First-principles data

Within r2SCAN meta-GGA, Sc2AsSb [R-3m, No. 166] ((10-10) biaxial strain, ε_∥ = +1.5%, ε_⊥ = 0) is found to have a calculated electronic band gap of 0.00 eV.
Zr3Ba4Se10 [I4/mmm, No. 139] was studied in evGW@r2SCAN, where its calculated electronic band gap equals 0.78 eV.